DFT results

amorphous gallium-zinc oxide (1:1 Ga:Zn), O atom (bonded to 1 Ga and 3 Zn; 3.00 Å from the defect) at an O vacancy holding one H (charge -1; as H on metal; the missing O was bonded to 2 Ga and 1 Zn; nearest metals Zn at 1.7 Å, Ga at 1.7 Å, Ga at 2.1 Å, Zn at 3.4 Å and Ga at 3.5 Å); r2SCAN (remark: not checked against measurements; a learned potential made the glass; metals trap two of the electrons; without the cell's charged background, about 0.2 eV higher per unit of positive charge; with the core hole its sign may differ); initial-state oxygen 1s core-electron binding energy minus its mean value in the film without defects 0.15 eV; defect-induced initial-state shift in the O 1s binding energy of the same atom -0.19 eV
hydroxylated monoclinic HfO2(001), with 7.6 bridging OH per nm², reaction O-H* + (O)2SiCl2* → (O)3SiCl* + HCl (later ligand exchange; following O-H* + SiCl4 → O-SiCl3* + HCl and then O-H* + O-SiCl3* → (O)2SiCl2* + HCl; the grafted Si is bonded to three O of the surface), 1.06 nm² cell; rev-vdW-DF2//r2SCAN+rVV10 (remark: not checked against measurements); reaction energy ΔE with the products at infinite separation 1.86 eV; reaction energy to the separated products, at the best site found 1.49 eV
bond-breaking attack by aqueous HF, with H$_{3}$O⁺ present, on the Al–O bond of the Al-silicate model cluster Al(OH)$_{2}$(H$_{2}$O)–OSi(OH)$_{3}$, 3 extra explicit H2O, [preassociated etchant] = 1 M, via initial coordination of the entering group to the metal; r2SCAN-D4/SMD//B3LYP-D4 (remark: this method missed its lab check; includes the metal's uptake of water; the metal may hold too few waters; forms with a further bridge, which can be much lower, were left out); free energy of the pre-reaction complex with respect to the isolated reactants at 25 °C -65.0 kJ/mol; ΔG(separated reactants → Al-O cleavage TS3) at 25 °C -34.5 kJ/mol
aqueous-phase ligand substitution step [TiO(OH)$_{4}$]²⁻ + C$_{6}$H$_{6}$O ⇄ [TiO(C$_{6}$H$_{5}$O)(OH)$_{3}$]²⁻ + H$_{2}$O, ligand, in any protonation state: phenolate; LC-ωPBE-D3(BJ)/SMD//B3LYP-D4 with no outer waters (remark: not checked against measurements, and ωB97M-V/SMD's mean absolute error on binding constants is 9.3 log units); logarithm of the equilibrium constant (log_10 K) at 25 °C 2.9
pre-reactive complex for gas-phase ligand exchange between WO2Cl2 and AlH(CH3)2 to form WH(O)2Cl and Al(CH3)2Cl, singlet; ωB97M-V//ωB97X-D3(BJ) (remark: not checked against measurements); enthalpy relative to the separated reactants at 298 K -145.8 kJ/mol
amorphous InGaZnO4 of low density (5.24 g/cm³), O atom (bonded to 2 Ga and 2 Zn; to 2 Ga and 1 Zn without the defect; 3.22 Å from the defect) at an O vacancy with one H 2.4 Å away (charge -1; as H on metal; the missing O was bonded to 1 Ga and 2 Zn; the metals nearest to the vacant site are Zn at 1.5 Å, Ga at 1.6 Å, Zn at 1.6 Å, Zn at 3.5 Å and Ga at 3.6 Å); r2SCAN (remark: such values missed their lab check; a learned potential made the glass; metals trap two of the electrons, and in HSE06 such forms are almost never as stable as charge +1); ¹⁷O quadrupole coupling constant (C_Q) 3.49 MHz; electric field gradient asymmetry parameter 0.30
N-doped Pca2₁ Hf$_{0.5}$Zr$_{0.5}$O$_{2}$ with N substituting on 3.12% of the anion sublattice and compensating O vacancies on 1.56% of O sites, (111) film, +2% biaxial strain, Hf$_{16}$Zr$_{16}$O$_{61}$N$_{2}$ SQS cell, single domain, axis 1 = long axis, axis 3 ∥ P (fluorite reference); PBEsol (remark: not checked against measurements); effective d$_{33}$ of a film clamped by its substrate, along the film normal -0.42 pm/V
amorphous In-Ga oxide (In:Ga = 1:2), Ga atom (bonded to 4 O; 3.19 Å from the defect) at an O vacancy holding two H (charge 0; as two H on metals; the missing O was bonded to 1 In and 2 Ga; nearest metals Ga at 2.0 Å, Ga at 2.2 Å, In at 2.3 Å, Ga at 2.8 Å and Ga at 3.5 Å); HSE06 on r2SCAN geometries (remark: such values missed their lab check; a learned potential made the glass; the sign means little, as η is near 1); gallium-71 quadrupolar coupling C_Q 22.1 MHz
adlayer of HfCp on Hf/N-terminated HfN(100), A = 1.54 nm²; RPBE//rev-vdW-DF2 (remark: not checked against measurements; lies above a mixture of thinner and denser layers in rev-vdW-DF2); mean energy of formation per adsorbate from Hf(s), CH$_{4}$(g) and H$_{2}$(g) at 1.3 per nm² 6.09 eV; mean energy of formation per adsorbate from Hf(s), CH$_{4}$(g) and H$_{2}$(g) at 1.9 per nm² 5.85 eV; mean energy of formation per adsorbate from Hf(s), CH$_{4}$(g) and H$_{2}$(g) at 3.2 per nm² 5.97 eV
gas-phase dissociation YCp2(SH) → YCp2 + SH; B2GP-PLYP-D3(BJ)//ωB97X-D3(BJ) (remark: not checked against measurements); BDE at 0 K 4.34 eV
molybdenum phosphide (MoP) (P$\bar{6}$m2), vacancy-mediated Ir diffusion, substituting for P, as a complex with a vacant P site; r2SCAN (remark: not checked against measurements; the host rearranges differently round the pair and the lone vacancy); E$_{b}$(solute–vacancy), with E$_{b}$ > 0 for attraction 0.50 eV
amorphous In-Ga-Zn oxide (In:Ga:Zn = 1:2:1), O atom (bonded to 2 In and 2 Zn at 1.90 to 2.22 Å), defect-free, quenched sample 5; HSE06 on r2SCAN geometries (remark: such values missed their lab check; a learned potential made the glass; the sign means little, as η is near 1); ¹⁷O quadrupole coupling constant (C_Q) -1.36 MHz
titanium aluminum nitride (Ti$_{2}$AlN) (P6$_{3}$/mmc), substitutional Ge on the Al site (Ge$_\text{Al}$); r2SCAN; Bader charge on Ge -1.51 e; μ(Ge) 0 μ_B; relaxation volume -2.3 Å3; closest Ge-Ti contact 2.79 Å; closest Ge-Al contact 3.02 Å
monoclinic As$_{2}$Se$_{3}$ (P2$_{1}$/c), substitutional vanadium on the As site, 4e Wyckoff site, 3 Se neighbours, mean distance 2.42 Å; DD-RSH-CAM (remark: this method missed its lab check on levels); ZPL of the conduction-band-to-defect transition (initial charge state 0) 1.09 eV; lattice reorganization energy λ (e⁻ capture, initial q = 0) 0.37 eV; average phonon energy for electron capture in charge state 0 25 meV; HR factor S, lower limit (e⁻ capture, charge state 0) 14.5; classical nonradiative multiphonon (NMP) barrier for electron capture in charge state 0 0.35 eV; luminescence band maximum for radiative capture of an electron by the defect with charge 0 0.72 eV
*CHC(O)CHC(CH)O + *O → *CHC(O)CC(CH)O + *OH on Ir(100); optB88-vdW//rev-vdW-DF2 (remark: the same calculation in rev-vdW-DF2 missed its lab check); activation energy E$_{a}$ (reference: reactants adsorbed separately) 1.64 eV
amorphous Ga-Zn oxide (Ga:Zn = 1:2), Zn atom (bonded to 4 O; 3.88 Å from the defect) at an O vacancy (charge +2; the missing O was bonded to 1 Ga and 2 Zn; nearest metals Zn at 1.7 Å, Ga at 2.6 Å, Zn at 3.1 Å, Zn at 3.2 Å and Ga at 3.3 Å); LAK on r2SCAN geometries (remark: such values missed their lab check; a learned potential made the glass); QCC C_Q for Zn-67 18.8 MHz